{"compound": "In2O3 (amorphous)", "system": "O atom (neighbours In at 2.11 Å (which has 5 O), In at 2.14 Å (5 O), In at 2.33 Å (6 O), In at 2.39 Å (6 O); 2.53 Å from the defect) at an O vacancy (charge +2; the missing O was bonded to 3 In; nearest metals In at 2.3 Å, In at 2.3 Å, In at 2.6 Å, In at 3.0 Å and In at 3.5 Å), convolved with a 1 eV broadening function, energies calibrated on the observed peak of ZnO", "method": "r²SCAN with a full core hole", "remark": "such values missed their lab check; a learned potential made the glass; includes a lasting rearrangement of the glass", "O K-edge onset energy (σ = 0.25 Mb) [eV]": 530.79, "center of gravity of the O K-edge absorption from 528 to 548 eV [eV]": 538.20, "O K-edge XAS peak position (1st of 3 peaks) [eV]": 534.1, "energy position of oxygen K-edge XANES peak 2 of 3 [eV]": 539.0, "O K-edge absorption peak energy (3rd of 3 peaks) [eV]": 542.4}
{"compound": "amorphous Ga-Zn-O with Ga:Zn = 1:5", "system": "O atom (of a hydroxyl; neighbours Ga at 1.84 Å (which has 4 O), Zn at 2.03 Å (4 O); H at 0.987 Å; 0.99 Å from the defect) at interstitial H (charge +1; as a hydroxyl; nearest metals Zn at 2.3 Å, Zn at 2.4 Å, Zn at 2.4 Å, Ga at 2.6 Å and Zn at 3.1 Å), convolved with a 1 eV broadening function, energies calibrated on the observed peak of ZnO", "method": "r²SCAN with half a core hole", "remark": "such values missed their lab check; a learned potential made the glass; includes a lasting rearrangement of the glass", "O K-edge onset energy (σ = 0.25 Mb) [eV]": 533.98, "center of gravity of the O K-edge absorption from 528 to 548 eV [eV]": 540.50, "oxygen K-shell absorption peak energy Ep (only peak) [eV]": 540.0}
{"compound": "amorphous In-Ga-Zn oxide (In:Ga:Zn = 3:1:2)", "system": "O atom (neighbours Ga at 1.81 Å (which has 4 O), In at 2.07 Å (6 O), In at 2.14 Å (6 O)), defect-free, quenched sample 6, 1 eV broadening, energy scale calibrated to ZnO's measured peak", "method": "r²SCAN with half a core hole", "remark": "such values missed their lab check; a learned potential made the glass", "O K-edge onset energy (σ = 0.25 Mb) [eV]": 531.95, "center of gravity of the O K-edge absorption from 528 to 548 eV [eV]": 538.93, "O K-edge XAS peak position (1st of 2 peaks) [eV]": 535.9, "energy position of oxygen K-edge XANES peak 2 of 2 [eV]": 540.0}
{"compound": "amorphous In-Ga oxide (In:Ga = 2:1)", "system": "O atom (of a hydroxyl; neighbours Ga at 1.89 Å (which has 4 O), In at 2.33 Å (6 O), In at 2.35 Å (6 O); H at 1.003 Å; 1.0 Å from the defect) at interstitial H (charge +1; as a hydroxyl; nearest metals Ga at 2.3 Å, In at 2.4 Å, Ga at 2.6 Å, In at 3.0 Å and In at 3.4 Å), 1 eV broadening, energy scale calibrated to ZnO's measured peak", "method": "LAK with a full core hole on r²SCAN geometries", "remark": "such values missed their lab check; a learned potential made the glass", "O K-edge onset energy (σ = 0.25 Mb) [eV]": 533.83, "center of gravity of the O K-edge absorption from 528 to 548 eV [eV]": 539.74, "O K-edge XAS peak position (1st of 4 peaks) [eV]": 536.0, "energy position of oxygen K-edge XANES peak 2 of 4 [eV]": 537.6, "O K-edge absorption peak energy (3rd of 4 peaks) [eV]": 540.6, "energy position of peak 4 of 4 in the O K-edge X-ray absorption near-edge structure [eV]": 544.7}
{"compound": "amorphous Ga-Zn-O with Ga:Zn = 1:1", "system": "O atom (of a hydroxyl; neighbours Ga at 1.90 Å (which has 4 O), Zn at 2.14 Å (4 O), Zn at 2.33 Å (4 O); H at 0.989 Å; 0.99 Å from the defect) at interstitial H (charge +1; as a hydroxyl; nearest metals Ga at 2.4 Å, Ga at 2.6 Å, Zn at 2.6 Å, Zn at 2.6 Å and Zn at 2.6 Å), convolved with a 1 eV broadening function, energies calibrated on the observed peak of ZnO", "method": "r²SCAN with half a core hole", "remark": "such values missed their lab check; a learned potential made the glass; includes a lasting rearrangement of the glass", "O K-edge onset energy (σ = 0.25 Mb) [eV]": 533.66, "center of gravity of the O K-edge absorption from 528 to 548 eV [eV]": 540.21, "oxygen K-shell absorption peak energy Ep (only peak) [eV]": 539.3}
{"compound": "amorphous InGaZnO4 with a low mass density of 5.24 g cm⁻³", "system": "O atom (neighbours Ga at 1.84 Å (which has 4 O), Ga at 1.97 Å (5 O), Zn at 2.03 Å (5 O), In at 2.64 Å (5 O); 2.25 Å from the defect) at an O vacancy (charge +2; the missing O was bonded to 1 In and 2 Ga; nearest metals Ga at 2.0 Å, In at 2.6 Å, Zn at 2.8 Å, Ga at 2.8 Å and Ga at 3.2 Å), convolved with a 1 eV broadening function, energies calibrated on the observed peak of ZnO", "method": "LAK with a full core hole on r²SCAN geometries", "remark": "such values missed their lab check; a learned potential made the glass; includes a lasting rearrangement of the glass", "O K-edge onset energy (σ = 0.25 Mb) [eV]": 532.13, "center of gravity of the O K-edge absorption from 528 to 548 eV [eV]": 538.69, "O K-edge XAS peak position (1st of 2 peaks) [eV]": 534.0, "energy position of oxygen K-edge XANES peak 2 of 2 [eV]": 539.9}
{"compound": "amorphous In-Zn-O with In:Zn = 1:2", "system": "O atom (neighbours Zn at 1.88 Å (which has 3 O), Zn at 1.99 Å (4 O), Zn at 2.14 Å (4 O), In at 2.20 Å (6 O); 3.05 Å from the defect) at an O vacancy (charge +2; the missing O was bonded to 4 Zn; nearest metals Zn at 2.0 Å, Zn at 2.1 Å, Zn at 2.3 Å, Zn at 2.5 Å and Zn at 3.5 Å), convolved with a 1 eV broadening function, energies calibrated on the observed peak of ZnO", "method": "LAK with a full core hole on r²SCAN geometries", "remark": "such values missed their lab check; a learned potential made the glass; includes a lasting rearrangement of the glass", "O K-edge onset energy (σ = 0.25 Mb) [eV]": 531.40, "center of gravity of the O K-edge absorption from 528 to 548 eV [eV]": 538.35, "O K-edge XAS peak position (1st of 3 peaks) [eV]": 534.6, "energy position of oxygen K-edge XANES peak 2 of 3 [eV]": 538.8, "O K-edge absorption peak energy (3rd of 3 peaks) [eV]": 545.8}
{"compound": "amorphous In-Ga-Zn oxide (In:Ga:Zn = 2:1:2)", "system": "O atom (neighbours Zn at 2.01 Å (which has 4 O), Ga at 2.17 Å (5 O), In at 2.18 Å (6 O), In at 2.27 Å (6 O)), defect-free, quenched sample 5, 1 eV broadening, energy scale calibrated to ZnO's measured peak", "method": "r²SCAN with a full core hole", "remark": "such values missed their lab check; a learned potential made the glass", "O K-edge onset energy (σ = 0.25 Mb) [eV]": 531.77, "center of gravity of the O K-edge absorption from 528 to 548 eV [eV]": 538.01, "O K-edge XAS peak position (1st of 3 peaks) [eV]": 534.0, "energy position of oxygen K-edge XANES peak 2 of 3 [eV]": 538.8, "O K-edge absorption peak energy (3rd of 3 peaks) [eV]": 544.4}
{"compound": "amorphous multicomponent oxide with In, Ga and Zn cations in a mole ratio of 4:1:1", "system": "mean spectrum of 8 random O atoms, defect-free, melt-quenched sample 7, broadened by 1 eV, energy scale aligned to the experimental peak of ZnO", "method": "r²SCAN with half a core hole", "remark": "such values missed their lab check; a learned potential made the glass", "O K-edge onset energy (σ = 0.25 Mb) [eV]": 531.45, "center of gravity of the O K-edge absorption from 528 to 548 eV [eV]": 538.47, "O K-edge XAS peak position (1st of 2 peaks) [eV]": 534.1, "energy position of oxygen K-edge XANES peak 2 of 2 [eV]": 537.8}
{"compound": "amorphous multicomponent oxide with In, Ga and Zn cations in a mole ratio of 1:4:1", "system": "O atom (neighbours Zn at 1.88 Å (which has 4 O), Ga at 1.88 Å (4 O), Ga at 1.90 Å (5 O); 2.03 Å from the defect) at an O vacancy (charge +2; the missing O was bonded to 1 In, 2 Ga and 1 Zn; nearest metals Ga at 1.9 Å, Zn at 2.2 Å, In at 2.3 Å, Ga at 2.4 Å and Ga at 3.5 Å), convolved with a 1 eV broadening function, energies calibrated on the observed peak of ZnO", "method": "r²SCAN with a full core hole", "remark": "such values missed their lab check; a learned potential made the glass; includes a lasting rearrangement of the glass", "O K-edge onset energy (σ = 0.25 Mb) [eV]": 532.33, "center of gravity of the O K-edge absorption from 528 to 548 eV [eV]": 538.72, "O K-edge XAS peak position (1st of 3 peaks) [eV]": 534.3, "energy position of oxygen K-edge XANES peak 2 of 3 [eV]": 538.0, "O K-edge absorption peak energy (3rd of 3 peaks) [eV]": 541.0}
{"compound": "amorphous multicomponent oxide with In, Ga and Zn cations in a mole ratio of 5:1:6", "system": "O atom (neighbours Zn at 2.00 Å (which has 4 O), Zn at 2.01 Å (4 O), In at 2.14 Å (6 O), In at 2.34 Å (6 O)), defect-free, melt-quenched sample 6, broadened by 1 eV, energy scale aligned to the experimental peak of ZnO", "method": "LAK with a full core hole on r²SCAN geometries", "remark": "such values missed their lab check; a learned potential made the glass", "O K-edge onset energy (σ = 0.25 Mb) [eV]": 531.82, "center of gravity of the O K-edge absorption from 528 to 548 eV [eV]": 538.13, "O K-edge XAS peak position (1st of 2 peaks) [eV]": 533.6, "energy position of oxygen K-edge XANES peak 2 of 2 [eV]": 537.5}
{"compound": "amorphous In-Zn-O with In:Zn = 1:3", "system": "O atom (neighbours Zn at 1.94 Å (which has 4 O), Zn at 1.95 Å (5 O), Zn at 1.96 Å (4 O), Zn at 2.04 Å (4 O)), defect-free, melt-quenched sample 7, broadened by 1 eV, energy scale aligned to the experimental peak of ZnO", "method": "LAK with a full core hole on r²SCAN geometries", "remark": "such values missed their lab check; a learned potential made the glass", "O K-edge onset energy (σ = 0.25 Mb) [eV]": 531.99, "center of gravity of the O K-edge absorption from 528 to 548 eV [eV]": 538.82, "O K-edge XAS peak position (1st of 4 peaks) [eV]": 534.2, "energy position of oxygen K-edge XANES peak 2 of 4 [eV]": 538.2, "O K-edge absorption peak energy (3rd of 4 peaks) [eV]": 541.2, "energy position of peak 4 of 4 in the O K-edge X-ray absorption near-edge structure [eV]": 543.9}
{"compound": "amorphous In-Ga-Zn oxide (In:Ga:Zn = 2:1:3)", "system": "O atom (neighbours Zn at 2.10 Å (which has 5 O), In at 2.20 Å (5 O), In at 2.27 Å (5 O), In at 2.33 Å (6 O); 2.66 Å from the defect) at an O vacancy (charge +2; the missing O was bonded to 2 In and 2 Zn; nearest metals Zn at 2.5 Å, Zn at 2.5 Å, In at 2.5 Å, In at 3.0 Å and Zn at 3.1 Å), 1 eV broadening, energy scale calibrated to ZnO's measured peak", "method": "LAK with a full core hole on r²SCAN geometries", "remark": "such values missed their lab check; a learned potential made the glass", "O K-edge onset energy (σ = 0.25 Mb) [eV]": 531.13, "center of gravity of the O K-edge absorption from 528 to 548 eV [eV]": 537.83, "O K-edge XAS peak position (1st of 3 peaks) [eV]": 532.9, "energy position of oxygen K-edge XANES peak 2 of 3 [eV]": 538.3, "O K-edge absorption peak energy (3rd of 3 peaks) [eV]": 546.7}
{"compound": "amorphous In-Zn-O with In:Zn = 5:1", "system": "O atom (of a hydroxyl; neighbours In at 2.26 Å (which has 6 O), In at 2.32 Å (5 O), In at 2.41 Å (6 O); H at 0.990 Å; 0.99 Å from the defect) at interstitial H (charge +1; as a hydroxyl; nearest metals In at 2.6 Å, In at 2.7 Å, In at 2.9 Å, In at 3.0 Å and In at 3.2 Å), convolved with a 1 eV broadening function, energies calibrated on the observed peak of ZnO", "method": "r²SCAN with a full core hole", "remark": "such values missed their lab check; a learned potential made the glass", "O K-edge onset energy (σ = 0.25 Mb) [eV]": 532.88, "center of gravity of the O K-edge absorption from 528 to 548 eV [eV]": 539.04, "O K-edge XAS peak position (1st of 3 peaks) [eV]": 534.7, "energy position of oxygen K-edge XANES peak 2 of 3 [eV]": 536.6, "O K-edge absorption peak energy (3rd of 3 peaks) [eV]": 539.2}
{"compound": "amorphous In-Ga-O with In:Ga = 1:1", "system": "random O atom, undefected", "method": "r²SCAN with a full core hole", "remark": "such values missed their lab check; a learned potential made the glass", "arithmetic mean of the oxygen K-edge onsets of 64 sites (defined at 0.25 Mb, 1 eV spectral broadening, energy axis calibrated with the measured ZnO peak) [eV]": 532.10, "64-site minimum of the O K-shell photoabsorption threshold Eth (0.25 Mb crossing, 1 eV smearing, calibrated to the experimental ZnO peak position) [eV]": 530.98, "O K-edge XANES onset energy (maximum across 64 sites, 0.25 Mb cross-section criterion, 1 eV broadening, energy scale aligned with the measured ZnO peak) [eV]": 533.13, "O K-edge NEXAFS onset scatter (1σ, N = 64 sites) [eV]": 0.47, "site-averaged oxygen K-edge X-ray absorption onset for the 15 atoms bound to 2 indium and 1 gallium (taken at 0.25 Mb after 1 eV broadening and calibration to the experimental peak of ZnO) [eV]": 531.85, "site-averaged oxygen K-edge X-ray absorption onset for the 12 atoms bound to 2 indium and 2 gallium (taken at 0.25 Mb after 1 eV broadening and calibration to the experimental peak of ZnO) [eV]": 532.36}
{"compound": "amorphous Ga-Zn oxide (Ga:Zn = 1:2)", "system": "O atom (neighbours Ga at 1.89 Å (which has 4 O), Zn at 1.99 Å (4 O), Zn at 2.00 Å (4 O), Zn at 2.11 Å (4 O)), defect-free, quenched sample 6, 1 eV broadening, energy scale calibrated to ZnO's measured peak", "method": "r²SCAN with half a core hole", "remark": "such values missed their lab check; a learned potential made the glass", "O K-edge onset energy (σ = 0.25 Mb) [eV]": 532.40, "center of gravity of the O K-edge absorption from 528 to 548 eV [eV]": 538.90, "O K-edge XAS peak position (1st of 2 peaks) [eV]": 537.6, "energy position of oxygen K-edge XANES peak 2 of 2 [eV]": 545.5}